Simulation summary

With anisotropic Eliashberg theory in r2SCAN, we obtain for D022 Pt3Ta an anisotropic Eliashberg Tc (r2SCAN) of 0.0 K.